First-principles data

According to binary-encounter-Bethe (BEB) theory on Hartree-Fock orbitals with an ωB97M-V threshold, gaseous SeMe(OtBu) (name: (tert-butoxo)(methyl)selenium) (remark: this method missed its lab check) has a maximum total ionisation cross section by electron impact of 18.7 Å².

According to binary-encounter-Bethe (BEB) theory on Hartree-Fock orbitals with an ωB97M-V threshold, gaseous As(O)H2 (name: dihydridooxoarsenic) (remark: this method missed its lab check; its ionization threshold is unsure) has a maximum total ionisation cross section by electron impact of 5.44 Å².

At the binary-encounter-Bethe (BEB) theory on G0W0 levels//ωB97X-D3(BJ) level, gaseous GaOBr (name: bromooxogallium) (remark: this method missed its lab check) shows a maximum total ionisation cross section by electron impact of 8.58 Å².

According to binary-encounter-Bethe (BEB) theory on G0W0 levels//ωB97X-D3(BJ), gaseous LuOCl (name: chlorooxolutetium) (remark: not checked against measurements) has a maximum total ionisation cross section by electron impact of 10.5 Å² and an electron energy at the ionization cross section maximum of 80 eV.

According to binary-encounter-Bethe (BEB) theory on Hartree-Fock orbitals with an ωB97M-V threshold, gaseous SnOI (name: iodooxotin) (remark: this method missed its lab check) has a maximum total ionisation cross section by electron impact of 10.3 Å².

At the binary-encounter-Bethe (BEB) theory on Hartree-Fock orbitals with an ωB97M-V threshold level, gaseous Al(tBu)Cl2 (name: (tert-butyl)dichloroaluminium) (remark: this method missed its lab check) shows a maximum total ionisation cross section by electron impact of 19.1 Å².

At the binary-encounter-Bethe (BEB) theory on Hartree-Fock orbitals with an ωB97M-V threshold level, gaseous SiCl3(hmds) (name: (bis(trimethylsilyl)amino)trichlorosilane) (remark: this method missed its lab check) shows a maximum total ionisation cross section by electron impact of 35.6 Å².

According to binary-encounter-Bethe (BEB) theory on G0W0 levels//ωB97X-D3(BJ), gaseous CH2NHMe (name: methylaminomethyl radical) (remark: this method missed its lab check) has a maximum total ionisation cross section by electron impact of 8.73 Å².

At the binary-encounter-Bethe (BEB) theory on Hartree-Fock orbitals with an ωB97M-V threshold level, gaseous BOBr (name: bromooxoboron) (remark: this method missed its lab check) shows a maximum total ionisation cross section by electron impact of 6.20 Å².

At the binary-encounter-Bethe (BEB) theory on G0W0 levels//ωB97X-D3(BJ) level, gaseous Ru(CO)2(N2) (name: dicarbonyl(dinitrogen)ruthenium) (remark: not checked against measurements) shows a maximum total ionisation cross section by electron impact of 16.3 Å² and an electron energy at the ionization cross section maximum of 82 eV.

According to binary-encounter-Bethe (BEB) theory on Hartree-Fock orbitals with an ωB97M-V threshold, gaseous SiCl3(dmp) (name: trichloro(3-dimethylaminopropyl)silane) (remark: this method missed its lab check) has a maximum total ionisation cross section by electron impact of 26.6 Å².

At the binary-encounter-Bethe (BEB) theory on Hartree-Fock orbitals with an ωB97M-V threshold level, gaseous YCp2Br (name: bromobis(cyclopentadienyl)yttrium) (remark: not checked against measurements) shows a maximum total ionisation cross section by electron impact of 29.1 Å² and an electron energy at the ionization cross section maximum of 70 eV.

According to binary-encounter-Bethe (BEB) theory on G0W0 levels//ωB97X-D3(BJ), gaseous MoO2 (name: molybdenum dioxide) (remark: not checked against measurements) has a maximum total ionisation cross section by electron impact of 8.56 Å² and an electron energy at the ionization cross section maximum of 84 eV.

At the binary-encounter-Bethe (BEB) theory on G0W0 levels//ωB97X-D3(BJ) level, gaseous AlF3(thf) (name: trifluoro(tetrahydrofuran)aluminium) (remark: this method missed its lab check) shows a maximum total ionisation cross section by electron impact of 16.9 Å².

At the binary-encounter-Bethe (BEB) theory on Hartree-Fock orbitals with an ωB97M-V threshold level, gaseous SbI (name: antimony monoiodide) (remark: this method missed its lab check) shows a maximum total ionisation cross section by electron impact of 10.7 Å².

At the binary-encounter-Bethe (BEB) theory on G0W0 levels//ωB97X-D3(BJ) level, gaseous ZrCl3(OCH2CF3) (name: trichloro(2,2,2-trifluoroethoxo)zirconium) (remark: not checked against measurements) shows a maximum total ionisation cross section by electron impact of 22.4 Å² and an electron energy at the ionization cross section maximum of 84 eV.

At the binary-encounter-Bethe (BEB) theory on Hartree-Fock orbitals with an ωB97M-V threshold level, gaseous SnF4(thf) (name: tetrafluoro(tetrahydrofuran)tin) (remark: this method missed its lab check) shows a maximum total ionisation cross section by electron impact of 16.3 Å².

According to binary-encounter-Bethe (BEB) theory on G0W0 levels//ωB97X-D3(BJ), gaseous V(SH)4 (name: tetrakis(sulfanyl)vanadium) (remark: not checked against measurements) has a maximum total ionisation cross section by electron impact of 20.8 Å² and an electron energy at the ionization cross section maximum of 64 eV.

At the binary-encounter-Bethe (BEB) theory on G0W0 levels//ωB97X-D3(BJ) level, gaseous CoCp(NCMe) (name: (acetonitrile)(cyclopentadienyl)cobalt) (remark: not checked against measurements; a ground state's spin is unsure) shows a maximum total ionisation cross section by electron impact of 22.5 Å² and an electron energy at the ionization cross section maximum of 82 eV.

According to binary-encounter-Bethe (BEB) theory on Hartree-Fock orbitals with an ωB97M-V threshold, gaseous SbClBr2 (name: dibromochloroantimony) (remark: this method missed its lab check) has a maximum total ionisation cross section by electron impact of 14.8 Å².

At the binary-encounter-Bethe (BEB) theory on G0W0 levels//ωB97X-D3(BJ) level, gaseous AuMe(CO) (name: carbonyl(methyl)gold) (remark: not checked against measurements) shows a maximum total ionisation cross section by electron impact of 12.8 Å² and an electron energy at the ionization cross section maximum of 79 eV.

According to binary-encounter-Bethe (BEB) theory on G0W0 levels//ωB97X-D3(BJ), gaseous Cr(C2H4)(CO)5 (name: pentacarbonyl(ethylene)chromium) (remark: not checked against measurements) has a maximum total ionisation cross section by electron impact of 24.9 Å² and an electron energy at the ionization cross section maximum of 89 eV.

At the binary-encounter-Bethe (BEB) theory on G0W0 levels//ωB97X-D3(BJ) level, gaseous Hf(NCO)4 (name: tetrakis(isocyanato)hafnium) (remark: not checked against measurements) shows a maximum total ionisation cross section by electron impact of 21.6 Å² and an electron energy at the ionization cross section maximum of 91 eV.

At the binary-encounter-Bethe (BEB) theory on G0W0 levels//ωB97X-D3(BJ) level, gaseous GaH2(AsH3) (name: (arsine)dihydridogallium) (remark: this method missed its lab check) shows a maximum total ionisation cross section by electron impact of 10.1 Å².